CsAlI4 (space group P21/c) | PBEsol with ACBN0's U's | mean ACBN0 U_p of the most electronegative anion 4.7 eV
MnRuF5 (space group C2/c, monoclinic) | r2SCAN | net spin moment 0.00 μB/atom
BaCrHO2 (space group Amm2, orthorhombic) | r2SCAN | maximum local moment m_max 2.18 Bohr magnetons | volume magnetization μ_0M 0.00 T | E(lowest non-FM order) − E(FM) -214 meV per magnetic atom
Cu3NbTe2Se2 (space group Cmm2) | r2SCAN | formation energy -0.48 eV/atom
K2CoO3 (space group Cmce, orthorhombic) | HSE06 | computed energy gap 3.15 eV
Ni2Cu3Al6 (space group Immm, orthorhombic) | r2SCAN | computed energy gap 0.00 eV
Rb2Sn2O3 (space group R-3m, rhombohedral) | r2SCAN+rVV10 | computed min. direct gap 1.23 eV
Ni5Nb2O10 (space group Cmmm) | r2SCAN+U | largest altermagnetic splitting between spin-up and spin-down bands 0.06 eV | mean altermagnetic band splitting 0.011 eV | E(lowest non-altermagnetic order) − E(lowest altermagnetic order) 11.1 meV per magnetic atom